Calculated properties

Si(001) with an overlayer of HfO2, O vacancy (charge 0; 4.2 Å into the amorphous HfO2 from the interface; nearest its centre are Hf at 2.0 Å, Hf at 2.1 Å and Hf at 2.3 Å) in a stack | PBEsol on HSE06 geometries (remark: atoms' shifts narrowly missed their lab check; one small model of the interface) | Hf 4f ΔBE due to the defect (initial state, single atom, r = 2.0 Å from the defect centre): -0.05 eV | Hf 4f ΔBE due to the defect (initial state, single atom, r = 2.1 Å from the defect centre): 0.21 eV | Hf 4f ΔBE due to the defect (initial state, single atom, r = 2.3 Å from the defect centre): -0.25 eV | mean initial-state O 1s core-level shift (CLS) in binding energy due to the defect for 2 atoms at 2.6 Å from its centre: 0.09 eV | O 1s ΔBE due to the defect (initial state, single atom, r = 2.7 Å from the defect centre): 0.06 eV | O 1s ΔBE due to the defect (initial state, single atom, r = 2.8 Å from the defect centre): 0.06 eV
m-HfO2(010) with TiN(001) top and bottom electrodes, Ti on Hf's site (3.3 Å into the monoclinic HfO2(010) from the electrode's outer plane; nearest its centre are Ti at 0.0 Å, O at 1.8 Å and O at 1.8 Å) in a stack | PBEsol on r2SCAN geometries (remark: atoms' shifts narrowly missed their lab check; one small model of the interface; the stack has a lower, rebuilt form; includes a wider rearrangement of the stack) | defect-induced ΔEB(Hf 4f) (initial state, one atom 3.6 Å from the defect center, higher of 2 distinct values there): 0.17 eV | Hf 4f ΔBE due to the defect (initial state, single atom, r = 3.7 Å from the defect centre): 0.43 eV | initial-state contribution to the defect-induced O 1s binding-energy shift ΔEB of an individual atom 3.7 Å from the defect center (algebraically lower of 2 distinct shifts at that distance): -0.09 eV | defect-induced ΔEB(O 1s) (initial state, one atom 3.7 Å from the defect center, higher of 2 distinct values there): -0.03 eV
TiN(111)/Hf0.5Zr0.5O2 (orthorhombic)/TiN(111) + 5.6 O/nm², F on O's site (2.0 Å into the orthorhombic Hf0.5Zr0.5O2 from the electrode's outer plane that the polarization points towards; nearest its centre are F at 0.0 Å, Hf at 2.1 Å and Hf at 2.2 Å) in a stack | PBEsol on r2SCAN geometries (remark: atoms' shifts narrowly missed their lab check; one small model of the interface; the oxide has a head-to-head domain wall) | Hf 4f ΔBE due to the defect (initial state, single atom, r = 2.1 Å from the defect centre): -0.13 eV | Hf 4f ΔBE due to the defect (initial state, single atom, r = 2.2 Å from the defect centre): -0.36 eV | Ti 2p ΔBE due to the defect (initial state, single atom, r = 2.2 Å from the defect centre): -0.15 eV | O 1s ΔBE due to the defect (initial state, single atom, r = 2.3 Å from the defect centre): -0.38 eV | O 1s ΔBE due to the defect (initial state, single atom, r = 2.5 Å from the defect centre): -0.09 eV | initial-state contribution to the defect-induced O 1s binding-energy shift ΔEB, averaged over 2 atoms 2.6 Å from the defect center (algebraically lower of 2 distinct shifts at that distance): -0.14 eV
HfO2 on SiO2 (both amorphous), regular Hf atom (as a self-trapping site) (charge -2; 2.0 Å into the amorphous HfO2 from the interface; nearest its centre are Hf at 0.0 Å, O at 2.0 Å and O at 2.1 Å) in a stack | PBEsol on HSE06 geometries (remark: atoms' shifts narrowly missed their lab check; one small model of the interface; includes a wider rearrangement of the stack) | Hf 4f ΔBE due to the defect (initial state, single atom, r = 0.0 Å from the defect centre): -0.99 eV | O 1s ΔBE due to the defect (initial state, single atom, r = 2.0 Å from the defect centre): -0.44 eV | initial-state contribution to the defect-induced O 1s binding-energy shift ΔEB of an individual atom 2.1 Å from the defect center (algebraically lower of 2 distinct shifts at that distance): -0.63 eV | defect-induced ΔEB(O 1s) (initial state, one atom 2.1 Å from the defect center, higher of 2 distinct values there): -0.50 eV | O 1s ΔBE due to the defect (initial state, single atom, r = 2.2 Å from the defect centre): -0.33 eV | initial-state contribution to the defect-induced O 1s binding-energy shift ΔEB of an individual atom 2.3 Å from the defect center (algebraically lower of 2 distinct shifts at that distance): -0.16 eV